Computed values

| Compound | Theory | Remark | 0 K dissociation energy [eV] |
|---|---|---|---|
| gas-phase dissociation BCl3(PMe3)⁻ (in loosely held pieces) → BCl3⁻ + PMe3 | ωB97M-V//ωB97X-D3(BJ) | not checked against measurements; the ion is at best metastable; a dipole-bound anion wouldn't show in this basis | 0.26 |